First-principles data

TM predicts that zinc blende CoN has a density of states within about 0.4 eV of the Fermi level of 0.741 states/eV per atom.
PBEsol predicts that a copper substitutional on zinc ($\mathrm{Cu_{Zn}}$) (site 1 of 3) in MgZn$_{5}$O$_{6}$ (magnesium zinc oxide) [P2] (1 in every 10 substituted) (remark: doubtful) has a theoretical widest gap near the Fermi level of 0.283 eV.
PBEsol gives the (10$\bar{1}$1) surface plane of Mg-Ni-In compound MgNi$_{2}$In$_{4}$ [R$\bar{3}$m] (film thickness 3.7 Å) a surface energy of 0.89 J/m2.
HSE06 gives the (11$\bar{2}$0) surface plane of Sn$_{2}$AsTe [R3m] (film thickness 4.1 Å) a density of states within about 0.2 eV of the Fermi level of 0.242 states/eV per atom.
optB86b-vdW predicts that the (110) surface plane of Rh-Sn compound Rh$_{8}$Sn [I4/mmm] (film thickness 11.5 Å) has a density of states within about 0.2 eV of the Fermi level of 1.577 states/eV per atom.
LDA gives an atomically thin sheet of WMoS$_{3}$Se [C2/m] (2L) a theoretical smallest direct gap of 1.537 eV.
AM05 predicts that a tellurium substitutional on magnesium ($\mathrm{Te_{Mg}}$) in wurtz-stannite MgCu$_{2}$SiS$_{4}$ (1 in every 4 substituted) (remark: doubtful: it includes the strain energy of another functional's geometry) has a substitution energy of 4.37 eV.
r²SCAN+D3(BJ) gives a sheet of VSe2 [R3m] (2 layers) a mean distance to the nearest neighbour of 2.489 Å, a height between the outermost atoms of 9.528 Å and a mean spacing of the layers of 6.363 Å.
r2SCAN predicts that a neutral Ga-on-In antisite in In2Ga6As3Sb5 [Fmm2] (32-atom cell, from the pure elements) has a defect formation energy of -0.02 eV.
MACE-MPA-0 (machine-learned potential) predicts that La$_{2}$Ti$_{3}$MnB$_{4}$ (lanthanum titanium manganese boride) [C222] has an energy of formation of -0.16 eV/atom.
r2SCAN gives a zirconium substitutional on titanium ($\mathrm{Zr_{Ti}}$) (3-fold site) in Hf$_{2}$Ti$_{3}$N$_{4}$ (hafnium titanium nitride) [P$\bar{3}$m1] (1 in every 12 substituted) a density of states within about 0.4 eV of the Fermi level of 0.444 states/eV per atom.
PBEsol gives Be substituting for In in InGaZnO4 [R3m] (1 in 4) (remark: doubtful) a net spin moment of the cell of 0.756 μB and a largest spin moment on one atom of 0.119 μB.
HSE06@PBE gives an atomically thin sheet of WMo$_{2}$Se$_{6}$ (tungsten molybdenum selenide) [Cm] (1 ML) an electron affinity of 3.40 eV.
r2SCAN gives the (111) surface of Co6BSn2 [Fm-3m] (17.2 Å film) (remark: doubtful) a surface energy of 1.20 J/m2.
vdW-DF gives Y3Au2Ga [P4/mmm] a theoretical band gap of 0.00 eV.
SevenNet-l3i5 (machine-learned potential) gives a magnesium substitutional on bismuth ($\mathrm{Mg_{Bi}}$) in Zr$_{2}$BiAs (zirconium bismuth arsenide) [P6$_{3}$/mmc] (1 in every 8 substituted) a substitution energy of 1.99 eV.